Simulation summary

aluminum bismuth selenide AlBiSe in P2<sub>1</sub>/m, +2.4% uniaxial strain along [010] by HSE06+D3(BJ) -> calculated bandgap 0.98 eV
Lu<sub>6</sub>As<sub>2</sub>PSb<sub>3</sub> in C2/m by HSE12 -> calculated bandgap 0.00 eV